Relaxed structures from a DFT study of a Si vacancy near the interface of Si3N4 on Si(111)

They can include metastable forms and reference structures, such as a clean host or a free molecule. Learned potentials proposed many of the starting structures, and made any amorphous part.

A periodic cell (H25N83Si171, charge -3, net moment 1 μB), relaxed in r2SCAN:
279
Lattice="11.5491 0 0 0 13.3358 0 -0.9832 0.6514 26.3475" pbc="T T T"
Si 1.601 3.392 0.51
Si 7.413 6.516 0.469
Si 11.128 6.687 0.483
Si 3.606 6.926 0.582
Si 5.263 3.608 0.725
Si 1.778 10.186 0.679
Si 5.679 10.217 0.732
Si 3.489 0.194 0.784
Si 11.214 0.316 0.75
Si 9.329 3.391 1.012
Si 9.314 10.242 0.951
Si 7.478 0.201 1.172
Si 1.625 5.696 1.194
Si 11.311 8.998 1.312
Si 7.463 8.863 1.415
Si 3.679 9.102 1.475
Si 1.568 12.402 1.51
Si 3.472 2.387 1.593
Si 9.305 5.671 1.611
Si 5.435 5.769 1.552
Si 5.457 12.415 1.578
Si 11.308 2.418 1.74
Si 7.245 2.492 1.656
Si 9.42 12.428 1.83
Si 1.66 5.682 3.683
Si 7.436 8.993 3.824
Si 11.316 9.015 3.759
Si 3.633 9.058 3.838
Si 3.553 2.401 3.936
Si 5.504 5.733 3.917
Si 1.62 12.407 3.887
Si 5.47 12.457 3.93
Si 7.33 2.457 4.007
Si 9.294 5.691 3.973
Si 11.28 2.391 4.053
Si 9.406 12.412 4.113
Si 1.69 7.895 4.554
Si 9.384 7.94 4.638
Si 3.566 11.278 4.628
Si 7.399 11.267 4.629
Si 3.547 4.628 4.677
Si 11.291 4.644 4.678
Si 5.516 7.946 4.698
Si 11.316 11.222 4.705
Si 1.655 1.273 4.764
Si 5.446 1.315 4.839
Si 9.288 1.331 4.78
Si 7.371 4.64 4.872
Si 3.883 4.405 7.021
Si 11.267 4.572 7.05
Si 1.734 7.848 6.952
Si 9.37 7.938 7.003
Si -0.242 11.277 7.045
Si 3.574 11.278 6.974
Si 7.387 11.342 7.006
Si 1.667 1.275 7.113
Si 9.266 1.32 7.135
Si 5.528 7.939 7.055
Si 5.383 1.615 7.199
Si 7.068 4.517 7.241
Si -0.231 6.804 7.745
Si 1.686 10.109 7.704
Si 9.332 10.187 7.702
Si 11.246 0.205 7.83
Si 7.261 0.261 7.848
Si 1.745 3.544 7.787
Si 9.213 3.563 7.844
Si 3.659 6.67 7.758
Si 7.446 6.776 7.765
Si 5.491 10.181 7.789
Si 3.637 13.488 7.765
Si 5.716 3.494 9.944
Si 1.707 10.167 10.029
Si 9.358 10.181 10.028
Si 3.68 6.738 10.137
Si -0.214 6.801 10.097
Si 7.421 6.825 10.12
Si 3.636 13.489 10.106
Si 1.716 3.497 10.175
Si 9.344 3.464 10.221
Si 5.503 10.188 10.156
Si 7.394 13.516 10.247
Si -0.254 13.55 10.201
Si -0.241 9.066 10.697
Si 3.746 2.409 10.751
Si 3.576 8.986 10.806
Si 7.454 9.056 10.825
Si 1.708 12.396 10.849
Si 9.362 5.728 10.854
Si 9.361 12.375 10.861
Si 1.717 5.733 10.973
Si -0.244 2.458 11.066
Si 5.594 5.622 11.051
Si 5.472 12.369 11.089
Si 7.421 2.381 11.162
Si -0.267 9.075 12.988
Si 3.642 2.356 13.065
Si 3.492 9.032 13.126
Si 7.406 9.077 13.145
Si 9.365 5.796 13.178
Si 9.384 12.345 13.187
Si 1.681 12.447 13.188
Si 1.791 5.791 13.372
Si -0.279 2.556 13.509
Si 5.612 5.725 13.513
Si 5.408 12.318 13.533
Si 7.493 2.297 13.635
Si 9.372 8.039 13.863
Si -0.192 11.251 13.869
Si 1.695 1.371 13.983
Si 5.446 8.071 13.988
Si 7.456 11.242 14.012
Si 3.667 4.472 14.065
Si 1.542 8.049 14.054
Si 3.398 11.115 14.149
Si -0.238 5.021 14.18
Si 9.543 1.066 14.282
Si 5.334 1.217 14.314
Si 7.639 4.649 14.331
H 7.638 11.044 15.488
N 9.686 8.217 15.592
N 5.394 8.699 15.615
N 0.151 11.211 15.622
N 1.96 1.46 15.709
N 3.544 3.878 15.682
H 7.135 2.142 15.795
N -0.53 5.867 15.819
N 1.049 8.422 15.796
N 3.006 10.453 15.81
N 9.872 13.586 15.859
N 8.095 4.816 16.044
H 9.393 9.122 15.951
N 4.781 1.227 16.064
H 6.158 8.37 16.203
H 1.559 0.758 16.332
Si 3.347 2.24 16.291
Si -0.413 7.608 16.297
Si 1.337 10.1 16.308
H -0.314 3.145 16.623
Si 9.726 5.009 16.626
Si 4.31 9.572 16.61
Si -0.572 12.394 16.646
N 7.162 2.251 16.811
N 10.28 3.388 16.858
Si 8.783 13.363 17.187
Si 7.11 3.943 17.26
Si 4.031 4.389 17.266
N 7.059 13.013 17.265
Si 5.948 1.153 17.358
N 5.633 4.609 17.529
H 3.232 7.636 17.5
H 8.189 7.852 17.538
H 3.523 12.428 17.572
H 1.997 5.433 17.657
N 5.23 10.569 17.67
N 9.686 11.908 17.666
N 0.665 13.046 17.722
N 3.67 8.508 17.788
N 3.253 2.867 17.882
N 2.935 5.521 18.034
N 10.849 8.154 18.047
N 1.007 10.394 18.021
Si 6.623 11.505 18.024
H 0.349 0.566 18.172
N 9.591 5.802 18.16
Si 9.65 2.718 18.287
N 9.395 1.042 18.434
Si 9.288 7.427 18.394
N 7.86 10.36 18.53
N 3.23 12.157 18.507
N 8.177 3.611 18.649
Si 1.564 11.931 18.703
H 10.154 5.392 18.897
N 5.135 1.432 19.013
Si 0.096 9.337 19.035
Si 9.255 11.215 19.134
H 0.16 3.511 19.168
Si 4.466 11.152 19.166
Si 4.443 8.374 19.295
Si 3.76 2.549 19.441
N -0.596 2.897 19.443
N 6.137 8.112 19.371
H 7.338 1.068 19.541
N 5.896 12.066 19.474
Si 3.077 5.569 19.742
Si 7.353 9.253 19.677
Si 8.698 0.668 19.939
H 1.635 1.721 19.915
N 8.486 7.775 19.995
N 10.354 10.158 20.007
N 3.712 7.117 20.143
Si 7.793 4.179 20.177
Si 5.589 13.582 20.163
N 4.062 4.154 20.272
N 6.606 5.415 20.292
N 4.137 9.812 20.259
N 8.602 12.329 20.31
N 1.189 8.997 20.357
N 1.512 11.965 20.439
N 2.437 1.971 20.49
N 1.524 6.103 20.537
Si 6.837 7.013 20.474
Si 2.207 7.682 20.832
H 9.092 7.879 20.816
N 9.281 4.524 20.947
Si 10.374 3.159 21.017
N 9.172 1.813 21.158
N 6.773 3.237 21.237
Si 5.504 4.411 21.226
N 7.205 9.937 21.213
N 4.377 12.955 21.261
Si 1.366 10.489 21.372
N 6.574 0.652 21.564
Si 2.774 12.512 21.616
Si 7.745 11.551 21.711
N 0.341 3.911 21.797
Si 10.22 10.105 21.786
Si 0.666 5.573 21.915
Si 7.611 1.958 21.977
Si 3.777 9.647 22.032
N 6.533 7.358 22.144
Si 2.067 1.958 22.208
N 2.75 10.934 22.333
N 2.742 8.255 22.374
Si 9.422 5.039 22.539
N -0.839 6.206 22.531
Si 6.608 8.979 22.549
N 0.156 10.444 22.52
N 9.125 11.172 22.598
Si 5.493 13.141 22.571
N 9.614 8.702 22.754
N 2.426 13.673 22.765
N 5.178 4.995 22.865
N 6.535 11.894 23.006
H 2.615 5.491 23.106
N 5.085 9.556 23.065
N 0.592 1.91 23.193
N 3.328 2.695 23.241
N 8.051 5.51 23.332
N 1.695 5.892 23.286
N 9.946 3.609 23.405
Si 6.454 6.116 23.399
Si 0.096 3.515 23.501
N 7.812 1.896 23.671
Si 10.485 7.48 23.66
Si 1.984 7.552 23.782
Si 8.912 9.928 23.794
Si 3.294 1.076 24.032
Si 4.383 3.859 24.005
N 4.962 13.914 24.005
N 0.433 8.214 24.122
N 7.294 9.539 24.079
Si 5.949 10.66 24.079
Si 0.202 9.953 24.185
Si 6.355 1.532 24.568
Si 9.118 2.671 24.601
Si 0.58 1.702 24.91
N 5.599 2.991 24.857
N 10.18 10.164 24.898
Si 8.343 5.712 25.026
H 3.92 7.954 24.984
H 2.049 11.171 25.001
N 9.675 6.886 25.127
N 0.63 3.484 25.166
H 6.264 3.663 25.238
N 6.717 6.46 25.151
N 2.965 7.67 25.177
H 4.961 12.263 25.236
H 3.326 5.545 25.331
N 1.135 10.837 25.279
N 2.161 0.99 25.382
N 10.342 1.467 25.355
N 3.862 4.688 25.395
H 10.134 11.062 25.362
N 5.058 11.257 25.381
N 8.529 4.036 25.6
H 7.675 13.351 25.63
N 7.057 0.779 25.877
H 8.154 11.276 25.852

A periodic cell (H25N83Si171, charge -2), relaxed in r2SCAN:
279
Lattice="11.5491 0 0 0 13.3358 0 -0.9832 0.6514 26.3475" pbc="T T T"
Si 1.589 3.386 0.509
Si 7.391 6.49 0.475
Si 11.094 6.674 0.507
Si 3.585 6.913 0.59
Si 11.208 0.303 0.742
Si 5.251 3.596 0.715
Si 1.762 10.169 0.687
Si 5.667 10.198 0.725
Si 3.477 0.184 0.779
Si 9.294 10.223 0.949
Si 9.323 3.376 1.004
Si 7.473 0.182 1.153
Si 1.594 5.689 1.194
Si 11.285 8.982 1.317
Si 7.446 8.837 1.413
Si 3.664 9.088 1.483
Si 1.558 12.388 1.507
Si 3.463 2.379 1.59
Si 7.242 2.477 1.61
Si 5.411 5.747 1.564
Si 5.451 12.399 1.554
Si 11.302 2.402 1.735
Si 9.259 5.638 1.654
Si 9.411 12.412 1.817
Si 1.589 5.672 3.671
Si 3.609 9.031 3.847
Si 7.407 8.95 3.823
Si 11.27 8.978 3.766
Si 3.545 2.396 3.937
Si 7.351 2.417 3.944
Si 5.452 5.69 3.937
Si 1.609 12.383 3.883
Si 5.464 12.402 3.897
Si 11.279 2.369 4.046
Si 9.188 5.622 4.044
Si 9.399 12.383 4.099
Si 1.654 7.883 4.552
Si 7.396 11.227 4.612
Si 3.558 11.26 4.622
Si 5.478 1.272 4.726
Si 3.467 4.63 4.668
Si 11.228 4.617 4.682
Si 5.487 7.909 4.709
Si 9.334 7.883 4.663
Si 11.302 11.191 4.699
Si 1.659 1.253 4.754
Si 9.299 1.3 4.768
Si 7.231 4.511 4.976
Si 1.663 7.919 6.947
Si 5.707 1.583 7.044
Si 3.678 4.546 7.014
Si 9.245 7.805 7.029
Si -0.26 11.24 7.038
Si 7.407 11.26 6.989
Si 3.628 11.369 6.964
Si 1.718 1.296 7.099
Si 9.363 1.27 7.123
Si 11.17 4.571 7.051
Si 5.474 7.911 7.067
Si 6.805 4.085 7.485
Si 3.766 0.305 7.748
Si -0.283 6.809 7.746
Si 9.316 10.092 7.705
Si 1.714 10.185 7.695
Si 1.646 3.564 7.792
Si 7.272 6.578 7.825
Si 3.543 6.756 7.77
Si 5.487 10.169 7.788
Si -0.227 13.503 7.825
Si 7.412 13.489 7.834
Si 9.157 3.474 7.897
Si 5.826 3.648 10.016
Si 1.728 10.204 10.018
Si 9.374 10.193 10.026
Si -0.218 6.825 10.096
Si 3.657 6.783 10.148
Si 7.422 6.851 10.148
Si 3.704 13.544 10.083
Si 1.729 3.537 10.17
Si 9.409 3.468 10.247
Si 5.517 10.209 10.153
Si 7.44 13.522 10.238
Si -0.212 13.564 10.194
Si 3.799 2.48 10.679
Si -0.219 9.094 10.694
Si 3.586 9.026 10.816
Si 7.471 9.086 10.827
Si 1.761 12.434 10.827
Si 9.37 5.742 10.862
Si 9.405 12.389 10.858
Si 1.709 5.764 10.987
Si -0.194 2.462 11.088
Si 5.587 5.733 11.123
Si 5.511 12.395 11.083
Si 7.499 2.389 11.17
Si 3.7 2.41 13.021
Si -0.247 9.1 12.984
Si 3.505 9.057 13.134
Si 7.423 9.098 13.146
Si 9.382 5.818 13.184
Si 9.413 12.362 13.182
Si 1.716 12.468 13.166
Si 1.798 5.816 13.38
Si -0.248 2.576 13.52
Si 5.433 12.341 13.528
Si 7.518 2.322 13.637
Si 5.621 5.758 13.56
Si 1.737 1.394 13.937
Si 9.391 8.064 13.861
Si -0.164 11.277 13.861
Si 5.462 8.107 13.998
Si 7.481 11.266 14.007
Si 3.675 4.502 14.069
Si 1.554 8.073 14.059
Si -0.225 5.042 14.193
Si 3.419 11.139 14.154
Si 9.575 1.08 14.281
Si 5.36 1.241 14.303
Si 7.659 4.675 14.34
H 7.666 11.071 15.48
N 9.7 8.239 15.586
N 5.412 8.733 15.62
N 0.171 11.238 15.611
N 2.004 1.457 15.661
N 3.545 3.889 15.674
H 7.139 2.153 15.79
N -0.521 5.882 15.825
N 1.058 8.442 15.795
N 3.018 10.475 15.809
N 9.878 13.599 15.855
N 4.806 1.249 16.047
N 8.11 4.827 16.048
H 9.401 9.138 15.953
H 6.18 8.413 16.206
H 1.612 0.732 16.263
Si 3.366 2.25 16.279
Si -0.404 7.627 16.302
Si 1.346 10.121 16.308
H -0.295 3.162 16.644
Si 9.741 5.019 16.638
Si 4.317 9.59 16.618
Si -0.56 12.41 16.645
N 7.181 2.258 16.805
N 10.292 3.396 16.86
Si 8.789 13.371 17.188
Si 7.119 3.95 17.259
Si 4.032 4.396 17.263
N 7.065 13.02 17.262
Si 5.962 1.162 17.355
N 5.637 4.612 17.511
H 3.231 7.65 17.494
H 8.203 7.854 17.532
H 3.531 12.435 17.58
H 1.998 5.44 17.652
N 5.234 10.581 17.677
N 9.696 11.915 17.662
N 0.684 13.063 17.71
N 3.672 8.519 17.784
N 3.258 2.869 17.87
N 2.935 5.526 18.032
N 10.855 8.165 18.044
N 1.006 10.411 18.017
Si 6.629 11.514 18.03
H 0.386 0.596 18.146
N 9.604 5.808 18.169
Si 9.655 2.724 18.289
N 9.398 1.049 18.433
Si 9.296 7.433 18.399
N 7.866 10.366 18.527
N 3.236 12.167 18.514
N 8.181 3.618 18.647
Si 1.568 11.944 18.704
H 10.142 5.389 18.919
N 5.139 1.438 19.003
Si 0.1 9.348 19.034
Si 9.261 11.221 19.133
H 0.163 3.516 19.177
Si 4.47 11.162 19.177
Si 4.443 8.381 19.294
Si 3.76 2.553 19.434
N -0.594 2.902 19.447
N 6.137 8.117 19.366
H 7.34 1.07 19.541
N 5.904 12.074 19.48
Si 3.073 5.576 19.741
Si 7.355 9.258 19.673
Si 8.702 0.672 19.939
H 1.646 1.693 19.912
N 8.487 7.78 19.993
N 10.357 10.162 20.008
N 3.708 7.125 20.141
Si 7.793 4.184 20.177
Si 5.59 13.592 20.162
N 4.061 4.158 20.264
N 6.604 5.418 20.286
N 4.138 9.817 20.261
N 8.606 12.332 20.31
N 1.193 9.005 20.354
N 1.507 11.971 20.439
N 2.438 1.979 20.483
N 1.52 6.109 20.54
Si 6.835 7.016 20.47
Si 2.205 7.688 20.834
H 9.089 7.885 20.818
N 9.282 4.53 20.946
Si 10.374 3.162 21.021
N 9.17 1.817 21.158
N 6.773 3.243 21.234
Si 5.502 4.414 21.219
N 7.205 9.938 21.211
N 4.374 12.959 21.255
Si 1.363 10.494 21.374
N 6.569 0.659 21.565
Si 2.772 12.516 21.613
Si 7.745 11.552 21.709
N 0.342 3.916 21.798
Si 10.218 10.103 21.79
Si 0.664 5.577 21.919
Si 7.609 1.963 21.975
Si 3.772 9.65 22.032
N 6.53 7.358 22.141
Si 2.063 1.963 22.201
N 2.748 10.94 22.332
N 2.734 8.26 22.379
Si 9.418 5.042 22.539
N -0.842 6.204 22.547
Si 6.606 8.979 22.545
N 0.155 10.44 22.525
N 9.123 11.172 22.599
Si 5.487 13.141 22.567
N 9.611 8.7 22.762
N 2.419 13.678 22.759
N 5.173 4.995 22.861
N 6.531 11.895 23.004
H 2.616 5.5 23.103
N 5.082 9.555 23.061
N 0.588 1.913 23.19
N 3.323 2.696 23.238
N 8.044 5.51 23.329
N 1.694 5.894 23.29
N 9.943 3.606 23.399
Si 6.445 6.116 23.394
Si 0.094 3.519 23.5
N 7.809 1.899 23.669
Si 10.475 7.478 23.675
Si 1.977 7.553 23.787
Si 8.906 9.928 23.796
Si 3.287 1.076 24.027
Si 4.379 3.857 23.999
N 4.954 13.911 24.003
N 0.424 8.211 24.136
N 7.288 9.538 24.078
Si 5.944 10.659 24.075
Si 0.195 9.95 24.19
Si 6.35 1.528 24.561
Si 9.117 2.669 24.594
Si 0.575 1.701 24.903
N 5.598 2.99 24.852
N 10.172 10.167 24.905
Si 8.331 5.706 25.02
H 3.911 7.944 25.002
H 2.042 11.164 25.018
N 9.652 6.885 25.147
N 0.622 3.482 25.167
H 6.269 3.663 25.219
N 6.704 6.447 25.155
N 2.952 7.665 25.189
H 4.946 12.251 25.236
H 3.31 5.535 25.328
N 1.127 10.828 25.291
N 2.154 0.988 25.38
N 10.338 1.462 25.352
N 3.854 4.683 25.39
H 10.128 11.071 25.358
N 5.048 11.246 25.379
N 8.534 4.037 25.597
H 7.667 13.332 25.606
N 7.054 0.759 25.862
H 8.129 11.253 25.853

A periodic cell (H25N83Si171, charge -2), relaxed in r2SCAN:
279
Lattice="11.5491 0 0 0 13.3358 0 -0.9832 0.6514 26.3475" pbc="T T T"
Si 1.597 3.392 0.504
Si 7.414 6.517 0.464
Si 11.123 6.688 0.486
Si 3.605 6.93 0.577
Si 11.212 0.318 0.748
Si 5.26 3.609 0.717
Si 1.778 10.188 0.672
Si 5.681 10.222 0.732
Si 3.485 0.192 0.777
Si 9.314 10.248 0.947
Si 9.323 3.393 1.016
Si 7.476 0.205 1.173
Si 1.625 5.695 1.187
Si 11.31 9.002 1.298
Si 7.465 8.868 1.411
Si 5.435 5.772 1.541
Si 3.679 9.106 1.468
Si 1.564 12.403 1.505
Si 3.468 2.385 1.577
Si 9.298 5.671 1.62
Si 5.454 12.422 1.581
Si 11.304 2.42 1.737
Si 7.238 2.496 1.658
Si 9.417 12.432 1.83
Si 1.645 5.69 3.671
Si 11.316 9.02 3.746
Si 7.435 9.003 3.817
Si 3.631 9.061 3.829
Si 3.536 2.4 3.915
Si 5.5 5.746 3.901
Si 1.612 12.409 3.88
Si 5.461 12.462 3.935
Si 11.269 2.393 4.049
Si 7.321 2.46 4.011
Si 9.288 5.702 3.981
Si 9.4 12.415 4.112
Si 1.689 7.899 4.546
Si 3.542 4.63 4.633
Si 9.385 7.954 4.632
Si 3.557 11.281 4.623
Si 7.392 11.276 4.63
Si 11.284 4.646 4.673
Si 5.516 7.956 4.691
Si 11.311 11.223 4.7
Si 1.644 1.274 4.757
Si 5.427 1.333 4.837
Si 9.279 1.333 4.78
Si 7.352 4.644 4.872
Si 1.75 7.827 6.941
Si 3.889 4.381 6.965
Si 11.275 4.592 7.04
Si 5.534 7.949 7.048
Si 9.389 7.971 6.992
Si -0.238 11.269 7.04
Si 3.568 11.265 6.966
Si 7.367 11.362 7.006
Si 1.639 1.271 7.106
Si 9.251 1.319 7.132
Si 5.306 1.593 7.205
Si 7.107 4.59 7.253
Si 1.691 10.092 7.709
Si 9.325 10.213 7.709
Si 11.232 0.196 7.836
Si 1.757 3.533 7.79
Si 3.692 6.646 7.759
Si -0.223 6.816 7.75
Si 7.47 6.834 7.779
Si 5.486 10.187 7.798
Si 3.585 13.463 7.785
Si 7.24 0.293 7.869
Si 9.223 3.552 7.86
Si 5.754 3.456 9.966
Si 1.713 10.159 10.032
Si 9.364 10.178 10.033
Si 3.689 6.728 10.134
Si -0.203 6.8 10.101
Si 7.439 6.836 10.129
Si 3.631 13.476 10.121
Si 1.728 3.497 10.176
Si 9.359 3.463 10.233
Si 5.506 10.185 10.163
Si -0.254 13.545 10.205
Si 7.395 13.507 10.26
Si 3.753 2.399 10.746
Si -0.235 9.064 10.702
Si 3.583 8.979 10.808
Si 7.459 9.063 10.839
Si 9.375 5.729 10.86
Si 1.703 12.387 10.858
Si 9.365 12.369 10.867
Si 5.61 5.618 11.03
Si 1.725 5.73 10.977
Si -0.231 2.452 11.07
Si 5.471 12.363 11.102
Si 7.456 2.359 11.192
Si -0.263 9.072 12.992
Si 3.654 2.354 13.063
Si 3.496 9.026 13.127
Si 9.373 5.795 13.182
Si 7.411 9.078 13.157
Si 9.386 12.342 13.194
Si 1.682 12.44 13.194
Si 1.799 5.79 13.375
Si -0.271 2.558 13.513
Si 5.622 5.712 13.498
Si 5.41 12.313 13.543
Si 7.502 2.294 13.652
Si 9.377 8.037 13.868
Si -0.191 11.247 13.875
Si 1.702 1.366 13.979
Si 5.45 8.066 13.985
Si 7.459 11.242 14.022
Si 3.673 4.469 14.062
Si 1.546 8.047 14.059
Si -0.231 5.022 14.186
Si 3.4 11.109 14.153
Si 9.554 1.063 14.287
Si 5.338 1.212 14.32
Si 7.648 4.648 14.334
H 7.642 11.045 15.497
N 9.69 8.213 15.594
N 5.386 8.667 15.619
N 0.154 11.208 15.623
N 1.97 1.458 15.7
N 3.55 3.878 15.678
H 7.126 2.147 15.796
N -0.526 5.864 15.818
N 1.052 8.419 15.796
N 3.01 10.445 15.807
N 9.875 13.583 15.858
N 8.097 4.819 16.043
H 9.389 9.113 15.958
N 4.787 1.227 16.062
H 6.134 8.316 16.213
H 1.566 0.758 16.325
Si 3.353 2.241 16.291
Si -0.41 7.605 16.303
Si 1.339 10.096 16.311
H -0.311 3.148 16.63
Si 9.729 5.008 16.627
Si 4.313 9.562 16.613
Si -0.569 12.391 16.649
N 7.161 2.255 16.811
N 10.278 3.385 16.85
Si 8.785 13.36 17.189
Si 7.109 3.947 17.262
Si 4.031 4.392 17.265
N 7.061 13.013 17.263
Si 5.951 1.152 17.362
N 5.633 4.618 17.523
H 3.232 7.631 17.506
H 8.191 7.85 17.538
H 3.525 12.427 17.57
H 1.995 5.428 17.659
N 5.233 10.565 17.665
N 9.688 11.906 17.666
N 0.67 13.047 17.719
N 3.668 8.505 17.791
N 3.257 2.868 17.879
N 2.933 5.522 18.033
N 10.851 8.152 18.048
N 1.008 10.393 18.02
Si 6.624 11.503 18.023
H 0.35 0.564 18.171
N 9.595 5.801 18.159
Si 9.647 2.718 18.282
N 9.395 1.042 18.432
Si 9.288 7.426 18.397
N 7.861 10.359 18.53
N 3.232 12.154 18.504
N 8.176 3.613 18.648
Si 1.566 11.93 18.702
H 10.159 5.391 18.895
N 5.135 1.431 19.012
Si 0.097 9.335 19.036
Si 9.256 11.214 19.136
H 0.163 3.509 19.159
Si 4.466 11.149 19.163
Si 4.443 8.372 19.299
Si 3.76 2.549 19.44
N -0.596 2.899 19.435
N 6.137 8.112 19.371
H 7.339 1.069 19.54
N 5.895 12.065 19.471
Si 3.075 5.569 19.742
Si 7.353 9.253 19.678
Si 8.7 0.668 19.939
H 1.643 1.694 19.915
N 8.486 7.774 19.996
N 10.354 10.156 20.008
N 3.711 7.115 20.146
Si 7.792 4.179 20.177
Si 5.589 13.581 20.163
N 4.061 4.153 20.271
N 6.605 5.415 20.293
N 4.137 9.811 20.26
N 8.603 12.329 20.31
N 1.19 8.996 20.358
N 1.513 11.964 20.438
N 2.436 1.974 20.487
N 1.522 6.103 20.538
Si 6.836 7.013 20.474
Si 2.207 7.681 20.833
H 9.092 7.877 20.817
N 9.281 4.523 20.947
Si 10.375 3.161 21.007
N 9.174 1.815 21.157
N 6.772 3.237 21.236
Si 5.503 4.41 21.224
N 7.205 9.938 21.215
N 4.378 12.956 21.262
Si 1.366 10.489 21.372
N 6.577 0.65 21.564
Si 2.775 12.511 21.615
Si 7.746 11.553 21.712
N 0.335 3.912 21.796
Si 10.218 10.104 21.787
Si 0.663 5.573 21.914
Si 7.612 1.959 21.976
Si 3.776 9.648 22.033
N 6.531 7.36 22.145
Si 2.064 1.959 22.205
N 2.748 10.935 22.334
N 2.74 8.256 22.376
Si 9.422 5.039 22.538
N -0.842 6.206 22.534
N 0.155 10.441 22.52
Si 6.607 8.98 22.551
N 9.125 11.172 22.6
Si 5.493 13.141 22.571
N 9.612 8.701 22.759
N 2.424 13.674 22.762
N 5.177 4.995 22.865
N 6.535 11.895 23.009
H 2.612 5.494 23.104
N 5.083 9.558 23.068
N 0.589 1.911 23.191
N 3.325 2.696 23.241
N 8.048 5.51 23.329
N 1.692 5.892 23.288
N 9.943 3.616 23.417
Si 6.45 6.117 23.395
Si 0.091 3.516 23.499
N 7.808 1.901 23.673
Si 10.482 7.479 23.663
Si 1.98 7.552 23.78
Si 8.91 9.929 23.795
Si 3.292 1.076 24.028
Si 4.379 3.86 24.003
N 4.961 13.915 24.006
N 0.429 8.214 24.129
N 7.292 9.54 24.083
Si 5.947 10.662 24.081
Si 0.2 9.953 24.184
Si 6.351 1.536 24.568
Si 9.114 2.674 24.602
Si 0.579 1.702 24.906
N 5.593 2.994 24.864
N 10.179 10.17 24.902
Si 8.34 5.71 25.02
H 3.917 7.957 24.98
H 2.046 11.179 24.993
N 9.671 6.883 25.135
N 0.628 3.483 25.166
H 6.263 3.666 25.235
N 6.716 6.46 25.152
N 2.963 7.67 25.176
H 4.957 12.267 25.233
H 3.324 5.551 25.326
N 1.136 10.838 25.276
H 10.135 11.08 25.344
N 2.158 0.986 25.379
N 10.339 1.469 25.358
N 3.857 4.692 25.392
N 5.059 11.262 25.385
N 8.52 4.039 25.606
H 7.671 13.359 25.632
N 7.055 0.787 25.88
H 8.151 11.286 25.852
